According to transition-state theory on ωB97M-V//r2SCAN+rVV10 with a CCSD(T) cluster correction, the etch step (*O)2SiF(OH) + HF(g) + HF(g) → (*O)SiF2(OH) + *OH + HF(g) (HF breaking the Si-O back bond, with a second HF as the proton's relay) on amorphous SiO2 with 4.1 OH per nm² (at a site where one Si atom starts bonded to F at 1.59, O at 1.59, O at 1.61, O at 1.63 Å, 1.45 nm² cell) (remark: r2SCAN+rVV10 missed its lab check on barriers; one patch of a glass that a learned potential made; one site of one small amorphous model; the reference surface relaxed to a lower form; the surface is metastable, as it has a lower form) has a log10 of the rate constant (s⁻¹) from the adsorbed state at 25 °C of -5.3, a log10 of the rate constant (s⁻¹) from the adsorbed state at 250 °C of 1.8 and a log10 of the rate constant (s⁻¹) from the adsorbed state at 600 °C of 5.5.
At the transition-state theory on rev-vdW-DF2//r2SCAN+rVV10 level, the reaction Si2H6(g) → Si2H5* + H* (dissociative adsorption) at the two atoms of one dimer (bare Si and bare Si) on clean Si(001)-2×1, calculated in a cell of four dimers (1.18 nm² cell) (remark: r2SCAN+rVV10 missed its lab check on barriers) shows a log10 of the rate constant in s⁻¹ from the adsorbed state at 800 °C of 11.3 and a log10 of the rate constant in s⁻¹ from the adsorbed state at 1000 °C of 11.4.
At the transition-state theory on ωB97M-V//r2SCAN+rVV10 with a CCSD(T) cluster correction level, the reaction H* + H* → H2(g) (recombinative desorption) at the two atoms of one dimer (Si-H and Ge-H) on otherwise Cl-terminated Si(001)-(2×1) (2.36 nm² cell) (remark: r2SCAN+rVV10 missed its lab check on barriers; a higher saddle may lie on the way; other bonds change too; the surface rearranged as it relaxed) shows a log10(k/s⁻¹) at 400 °C of -4.8, a log10(k/s⁻¹) at 600 °C of -0.6, a log10(k/s⁻¹) at 800 °C of 2.1 and a log10(k/s⁻¹) at 1000 °C of 3.9.